| compound | symmetry | theory | result |
|---|---|---|---|
| B4N2PAs | P3m1, No. 156 | r2SCAN | lowest optical phonon at the zone centre (negative if imaginary) 133.9 cm⁻¹ |
| NiTaGe | P63mc, No. 186 | r²SCAN+rVV10 | volume 14.2 Å³ per atom |